Lu<sub>6</sub>In<sub>3</sub>PN<sub>2</sub> [C2/m]; vdW-DF2; calculated band gap 0.00 eV